Simulation summary

PtSSe (Se-Pt-S from the bottom) on ZrS₂ bilayer in AbC AbC stacking, stacking sequence read from the bottom up, capital letters denote anions, lattice-matched by strain by LDA (remark: not checked against measurements) => vdW gap d_vdW (atomic plane to atomic plane) 2.713 Å, potential step (top vacuum minus bottom vacuum) -591.5 mV, interlayer shear mode frequency in the rigid-layer approximation 24.7 1/cm, interlayer breathing mode frequency in the rigid-layer approximation 39.0 1/cm
a bilayer of GaSe-type Ga2SSe (Se-Ga-Ga-S from the bottom) on HfS2 in AbC AbbA stacking, sites lettered from the bottom, anions in capitals, strained to a common lattice by LDA (remark: not checked against measurements) => vdW gap d_vdW (atomic plane to atomic plane) 2.928 Å, potential step (top vacuum minus bottom vacuum) -117.3 mV, interlayer shear mode frequency in the rigid-layer approximation 16.7 1/cm, interlayer breathing mode frequency in the rigid-layer approximation 31.1 1/cm
bilayer of WSiGeN4 (N-Ge-N-W-N-Si-N from the bottom) on WSiGeN4 (N-Si-N-W-N-Ge-N from the bottom) in AbBcBbA BcCaCcB stacking, anion positions in capital letters, lowest atomic plane first by optB86b-vdW (remark: not checked against measurements) => vdW gap d_vdW (atomic plane to atomic plane) 2.877 Å, potential step (top vacuum minus bottom vacuum) 85.2 mV, interlayer shear mode frequency in the rigid-layer approximation 14.5 1/cm, interlayer breathing mode frequency in the rigid-layer approximation 25.6 1/cm, atom-averaged electrostatic potential of the upper layer minus that of the lower layer 84.3 mV
a bilayer of GaSe-type GaInSe2 (Se-Ga-In-Se from the bottom) in AbbA BccB stacking, sites lettered from the bottom, anions in capitals by r²SCAN+rVV10 => vdW gap d_vdW (atomic plane to atomic plane) 3.202 Å, interlayer shear mode frequency in the rigid-layer approximation 13.0 1/cm, interlayer breathing mode frequency in the rigid-layer approximation 23.3 1/cm
ZrSSe (S-Zr-Se from the bottom) on ZrS₂ bilayer in AbC AbC stacking, stacking sequence read from the bottom up, capital letters denote anions, lattice-matched by strain by rev-vdW-DF2 (remark: not checked against measurements; sensitive to the choice of valence shells) => vdW gap d_vdW (atomic plane to atomic plane) 2.914 Å
HfSSe (S-Hf-Se from the bottom) on HfSe₂ bilayer in AbC AbC stacking, stacking sequence read from the bottom up, capital letters denote anions, lattice-matched by strain by rev-vdW-DF2 (remark: not checked against measurements; sensitive to the choice of valence shells) => vdW gap d_vdW (atomic plane to atomic plane) 2.987 Å